DFT results

r²SCAN+rVV10 run on clean monoclinic HfO2(-111) surface, top Hf atom (originally bonded to 6 O) carrying 4 OCH3 (the surface has 4 H on its O atoms), simulation cell with a 1.31 nm² cross-section parallel to the surface (remark: a state may be metastable) finished: net Bader charge on the Hf atom = 2.75 e, combined Bader charge of the ligands = -2.77 e, displacement of the Hf atom toward the vacuum = 0.34 Å, shortest hafnium–surface bond length = 2.11 Å, remaining surface coordination of the Hf atom, ligands excluded = 4
r²SCAN+rVV10 run on F-covered amorphous HfO2 (6.7 F atoms/nm²), top Hf atom (originally bonded to 5 F and 1 O) carrying 4 Cl (the surface has 4 F fewer), simulation cell with a 1.19 nm² cross-section parallel to the surface (remark: a state may be metastable; one patch of a glass that a learned potential made; the surface is metastable, as it has a lower form) finished: net Bader charge on the Hf atom = 2.65 e, combined Bader charge of the ligands = -2.67 e, displacement of the Hf atom toward the vacuum = 0.31 Å, shortest hafnium–surface bond length = 1.98 Å, remaining surface coordination of the Hf atom, ligands excluded = 3
r²SCAN+rVV10 run on HfF4 (100) surface, top Hf atom (originally bonded to 6 F) carrying 4 Cl (the surface has 4 F fewer), simulation cell with a 1.52 nm² cross-section parallel to the surface (remark: a state may be metastable) finished: net Bader charge on the Hf atom = 2.66 e, combined Bader charge of the ligands = -2.47 e, displacement of the Hf atom toward the vacuum = 0.14 Å, shortest hafnium–surface bond length = 2.06 Å, remaining surface coordination of the Hf atom, ligands excluded = 3